Simulation summary

| Formula | System | Functional | Shortest Ca–Te separation, defect charge 0 [Å] | Ca displacement from the ideal lattice site, charge state 0 [Å] | Shortest Ca–Te separation, defect charge -1 [Å] | Ca displacement from the ideal lattice site, charge state -1 [Å] | Shortest Ca–Te separation, defect charge -2 [Å] | Ca displacement from the ideal lattice site, charge state -2 [Å] |
|---|---|---|---|---|---|---|---|---|
| 2H-molybdenum ditelluride | calcium-on-molybdenum substitution | DFT-HSE06 | 2.91 | 0.02 | 2.92 | 0.01 | 2.92 | 0.05 |